Simulation summary

1. rhodium silicide (RhSi) (Pnma), Pd solute, rich limits set by the pure elements or spontaneous vacancies, ignoring other compounds: r²SCAN (remark: this method missed its lab check; this route is in doubt) equilibrium activation energy Q for diffusion via Rh vacancies in the Rh-rich limit, measured from its lowest-energy site 5.86 eV, activation energy for Rh-vacancy-mediated diffusion at equilibrium under Si-rich conditions, referenced to the most stable site 4.17 eV